| crystal | case | method | remark | result |
|---|---|---|---|---|
| B4 Zn0.67Mg0.33O with 4.17% Se occupancy of the anion site | fully relaxed, single Zn32Mg16O46Se2 SQS, single domain | r2SCAN+rVV10 | this method missed its lab check | piezoelectric constant d33 16.2 pm/V; piezoelectric constant d31 -7.3 pm/V; piezoelectric constant d15 -11.1 pm/V; piezoelectric constant d33,f of a clamped film (along c) 8.05 pm/V |
| vacancy-compensated Al-doped Pca2₁ Hf0.75Zr0.25O2, Al on 6.25% of cation sites and vacancies on 1.56% of O sites | fully relaxed, one Hf23Zr7Al2O63 special quasirandom structure (SQS), single-domain, x_1 along the long axis and x_3 along P, with P referenced to fluorite | LDA | not checked against measurements | piezoelectric constant d33 -2.2 pm/V; piezoelectric constant d31 -2.3 pm/V; piezoelectric constant d32 -2.6 pm/V; piezoelectric constant d15 -4.4 pm/V; piezoelectric constant d24 13.0 pm/V; piezoelectric constant d33,f of a clamped film (along c) -3.79 pm/V |
| wurtzite-structure ZnS with 33.3% of its cation sites occupied by Ca | fully relaxed, single Zn32Ca16S48 SQS, single domain | PBEsol | not checked against measurements; uncertain, as one strain is very soft | piezoelectric constant d33 24.6 pm/V; piezoelectric constant d31 -9.4 pm/V; piezoelectric constant d15 -22.3 pm/V |
| polar orthorhombic (Pca21) HfO2 with Y on 6.25% of the cation sites and H on 3.12% of the anion sites | stress-free, one quasi-random Hf30Y2O62H2 cell, single domain, axis 1 the long one and 3 along the polarization as counted from fluorite | r2SCAN+rVV10 | not checked against measurements | piezoelectric constant d33 -2.1 pm/V; piezoelectric constant d31 -2.2 pm/V; piezoelectric constant d32 -1.9 pm/V; piezoelectric constant d15 -2.1 pm/V; piezoelectric constant d24 6.2 pm/V; piezoelectric constant d33,f of a clamped film (along c) -3.43 pm/V |
| B4 Al0.67Sc0.33N with 8.33% As occupancy of the anion site | fully relaxed, single Al32Sc16N44As4 SQS, single domain | PBEsol | the same calculation in r2SCAN+rVV10 missed its lab check | piezoelectric constant d33 12.4 pm/V; piezoelectric constant d31 -4.8 pm/V; piezoelectric constant d15 -3.2 pm/V; piezoelectric constant d33,f of a clamped film (along c) 7.83 pm/V |
| polar orthorhombic (Pca21) HfO2 with Ba on 3.12% of the cation sites and Mo on 3.12% of the cation sites | stress-free, one quasi-random Hf30BaMoO64 cell, single domain, axis 1 the long one and 3 along the polarization as counted from fluorite | r2SCAN | not checked against measurements; uncertain, as one strain is very soft; functionals disagree widely | piezoelectric constant d33 -2.2 pm/V |
| vacancy-compensated Gd-doped Pca2₁ Hf0.25Zr0.75O2, Gd on 6.25% of cation sites and vacancies on 1.56% of O sites | fully relaxed, one Zr23Hf7Gd2O63 special quasirandom structure (SQS), single-domain, x_1 along the long axis and x_3 along P, with P referenced to fluorite | HSE06 | not checked against measurements | piezoelectric constant d33 -1.6 pm/V; piezoelectric constant d31 -3.6 pm/V; piezoelectric constant d32 -2.5 pm/V; piezoelectric constant d15 -3.8 pm/V; piezoelectric constant d24 6.8 pm/V; piezoelectric constant d33,f of a clamped film (along c) -3.39 pm/V |
| polar orthorhombic (Pca21) Hf0.75Zr0.25O2 with Ca on 3.12% of the cation sites and compensating vacancies on 1.56% of the O sites | stress-free, one quasi-random Hf23Zr8CaO63 cell, single domain, axis 1 the long one and 3 along the polarization as counted from fluorite | LDA | not checked against measurements | piezoelectric constant d33 -2.7 pm/V; piezoelectric constant d31 -0.5 pm/V; piezoelectric constant d32 -2.5 pm/V; piezoelectric constant d15 -1.3 pm/V; piezoelectric constant d24 7.7 pm/V; piezoelectric constant d33,f of a clamped film (along c) -3.71 pm/V |